Computed values

When La3Mg4Si4(110) surface in Immm, #71 is calculated with r2SCAN, the specific surface energy is 0.86 J/m².
We ran r2SCAN on LiSrCu(001) surface in Pnma, #62 and found that its specific surface energy is 0.61 J/m².
We ran r2SCAN on TiTa4Nb4(100) surface in I4/mmm, #139 and found that its specific surface energy is 2.32 J/m².
When Fe4Ge3As(111) surface in Pm, #6 is calculated with r2SCAN, the specific surface energy is 1.26 J/m².
When the (101) surface of Zn2Si2As3P in C2 is calculated with r2SCAN+rVV10, the specific surface energy is 0.99 J/m².
We ran r2SCAN on SrAu2O4(110) surface in I41/a, #88 and found that its specific surface energy is 1.43 J/m².
When Hf3InN(023) surface in Cmcm, #63 is calculated with r2SCAN, the specific surface energy is 1.93 J/m².
We ran r2SCAN on CuZr4S8(100) surface in F-43m, #216 and found that its specific surface energy is 0.49 J/m².
We ran PBEsol on Zr5Te6(10-11) surface in P-3m1, #164 and found that its specific surface energy is 0.78 J/m².
We ran r2SCAN on Y2Ir3Si(11-26) surface in R-3m, #166 and found that its specific surface energy is 1.80 J/m².
When AuGaTeS(010) surface in Cc, #9 is calculated with r2SCAN+rVV10, the specific surface energy is 0.46 J/m².
When Sc6GeSe5(131) surface in C2/m, #12 is calculated with r2SCAN, the specific surface energy is 0.60 J/m².